Computed values

PBE0-D3(BJ)//ωB97X-D3(BJ) run on product complex of the gas-phase reaction Al(CH3CH(CH3)O)(CH3)2 + Si(NH2)(OSiH3)3 → Al(CH3CH(CH3)O)(CH3)(NH2) + Si(CH3)(OSiH3)3, singlet; second reactant: a molecular model of an amino group on oxide; surface modeled: silicon oxynitride (remark: not checked against measurements) finished: enthalpy at 298 K relative to the separated reactants = -128.0 kJ/mol
PBE0-D3(BJ)//ωB97X-D3(BJ) (ωB97X-V for some structures) run on an intermediate of the gas-phase ligand exchange MoBr4 + Al(CH3)3 → Mo(CH3)Br3 + Al(CH3)2Br, triplet, with both the old and the new bonds (remark: not checked against measurements) finished: enthalpy at 298 K relative to the separated reactants = -76.7 kJ/mol
r2SCAN-D4//ωB97X-D3(BJ) run on the reactant complex of the gas-phase oxidative addition MoI4 + Si2H6 → Mo(SiH3)2I4, triplet (remark: not checked against measurements) finished: enthalpy at 298 K relative to the separated reactants = -3.9 kJ/mol
PW6B95-D3(BJ)//ωB97X-D3(BJ) run on the reactant complex of the gas-phase ligand exchange Rh(acac)(cod) + AlCl3 → Rh(cod)Cl + Al(acac)Cl2, singlet; acac: acetylacetonate, cod: 1,5-cyclooctadiene (remark: not checked against measurements) finished: enthalpy at 298 K relative to the separated reactants = -148.1 kJ/mol
PW6B95-D3(BJ)//ωB97X-D3(BJ) run on an intermediate of the gas-phase protolysis RuCp2 + PH3 → Ru(PH2)Cp + CpH, singlet, whose only reacting bonds are the old Ru-C and the new Ru-P, off the path (remark: not checked against measurements) finished: enthalpy at 298 K relative to the separated reactants = 152.3 kJ/mol
PW6B95-D3(BJ)//ωB97X-D3(BJ) run on the reactant complex of the gas-phase ligand exchange Ni(acac)2 + SiH(CH3)3 → NiH(acac) + Si(CH3)3(OC(CH3)(CHC(CH3)(O))), triplet; acac: acetylacetonate (remark: not checked against measurements; a ground state's spin is unsure) finished: enthalpy at 298 K relative to the separated reactants = -27.4 kJ/mol
r2SCAN-D4//ωB97X-D3(BJ) run on the reactant complex of the gas-phase addition Mo((CH3)3CN)2Cl2 + N2H4 → Mo((CH3)3CNH)((CH3)3CN)(NH2NH)Cl2, singlet (remark: not checked against measurements) finished: enthalpy at 298 K relative to the separated reactants = -76.8 kJ/mol
r2SCAN-D4//ωB97X-D3(BJ) run on an intermediate of the gas-phase ligand exchange Zr(CH3)2Cl2 + Al(CH3)3 → Zr(CH3)3Cl + Al(CH3)2Cl, singlet, with both the old and the new bonds (remark: not checked against measurements) finished: enthalpy at 298 K relative to the separated reactants = -52.9 kJ/mol